Simulation summary

PBE+D3(BJ) predicts that a two-dimensional crystal of vulcanite (copper monotelluride) in Pmmn (layer number N = 1) has a ⟨d_NN⟩ of 2.590 angstrom, a thickness between the outermost atoms of 3.946 angstrom, a cell length a of 3.198 angstrom and a b lattice parameter of 3.912 angstrom.
LDA gives the Hg_Zn^{×} defect (site 2 of 3) in trigonal HgZnS2 in P3m1 (simulation box of 36 atoms) a calculated energy gap between occupied and unoccupied states of 0.000 eV.